Calculated properties

Calculations on Pb4FeSb6S14 (P2_1/c) with r2SCAN+D3 (remark: D3 may have made this false; in its own antiferromagnetic order) yield a magnetic moment of 0.00 μB/atom.